| formula | functional | theoretical lowest direct band-gap energy E_dir [eV] | measured |
|---|---|---|---|
| rh-In2O3 | DFT (PBE) | 1.251 | In2O3 (bixbyite, Ia-3): band gap = 2.9 eV (direct) |